Li4RuH5 (I4/m), (101) surface by PBEsol → work function 2.75 eV
Li2VF5 (C2/c) by HSE06 → formation energy -3.24 eV/atom
MnFeGa (Pnma, orthorhombic) by r2SCAN → bulk modulus 125 GPa
Ni<sub>2</sub>MnGa (I4/mmm, tetragonal) by r2SCAN → largest atomic moment 3.62 μB, magnetisation 1.15 T, size of the spin polarisation at Fermi level 2 %, lead of parallel spins over the best other order 59 meV per magnetic atom; vs experiment: Ni2MnGa (Heusler, Fm-3m): saturation magnetisation = 0.603 T (290 K); Ni2MnGa (tetragonal martensite): ordered moment = 2.83 μB (for Mn, extrapolated to 0 K by fit, polarised neutron scattering)
RbLiCdTe<sub>2</sub> (I-4m2, tetragonal) by r²SCAN+rVV10 → bulk modulus 22 GPa
Hf3TiC4 (Pm-3m) by r2SCAN → volume 12.0 Å³/atom
ZrIrAl<sub>5</sub> (P4/mmm, tetragonal) by r²SCAN+DMFT at 600 K with a fixed double counting → magnetic ions' share of the states at the poorer edge of the gap by DMFT, taken as 0 if there is no gap or a wide band sets it 0.00 %
MgCd<sub>3</sub>Te<sub>4</sub> (Amm2, orthorhombic), (001) surface by r2SCAN → surface energy 0.36 J/m2
BaRh<sub>5</sub>As<sub>3</sub> (Cmcm, orthorhombic) by r2SCAN → density 9.09 g/cm³, energy above competing phases 14 meV/atom, cohesive energy 4.89 eV/atom, states at Fermi level 0.45 per eV per atom
Mn<sub>5</sub>Ga<sub>6</sub> (C2/m, monoclinic) by r2SCAN → bulk modulus 82 GPa
SrZn<sub>2</sub>As<sub>2</sub> (P-3m1, trigonal), (20-21) surface by r2SCAN → surface energy 0.59 J/m2
RbTe4 (P21/c) by r²SCAN+rVV10 → volume 38.9 Å³/atom
columbite-type NiV<sub>2</sub>O<sub>6</sub> (Pbcn, orthorhombic), (010) surface by r²SCAN+U → surface energy 0.72 J/m2
CaY<sub>2</sub>O<sub>4</sub> (Fd-3m, cubic) by r2SCAN → density 4.23 g/cm³, energy above competing phases 56 meV/atom, cohesive energy 6.72 eV/atom
PbB<sub>2</sub>Se<sub>4</sub> (I422, tetragonal) by derived from the Wannier-Mott model (on r²SCAN's masses and permittivity) and from G0W0@r²SCAN → ratio of the lowest singlet exciton's binding energy to G0W0's least direct gap 2.26 %
gamma′-Ni3Al (Pm-3m) by r²SCAN+DMFT at 600 K with a fixed double counting → magnetic ions' share of the states at the poorer edge of the gap by DMFT, taken as 0 if there is no gap or a wide band sets it 0.00 %
low-temperature tetragonal MgTi<sub>2</sub>O<sub>4</sub> by r2SCAN → net magnetic moment 0.00 μB/atom
Bi2CoFeO6 (Cm) by HSE06 → formation energy -1.31 eV/atom
CsLuCdTe<sub>3</sub> (Cmcm, orthorhombic) by r2SCAN → shear modulus 13 GPa, Young's modulus 32 GPa
IrVI<sub>6</sub> (P-31m, trigonal) by r²SCAN+D4 → volume 35.4 Å³/atom
Rh<sub>4</sub>InAs<sub>3</sub> (Pm, monoclinic), (001) surface by r2SCAN → surface energy 1.18 J/m2
Cu<sub>4</sub>ZrSe<sub>4</sub> (P2/m, monoclinic), (100) surface by r2SCAN → work function 4.96 eV
Tc<sub>2</sub>Fe<sub>4</sub>Ga<sub>2</sub>C (P4/mmm, tetragonal) by r2SCAN → theoretical band gap 0.00 eV
CoAl2F9 (P-3m1), (10-10) surface by r2SCAN → ionization energy 9.68 eV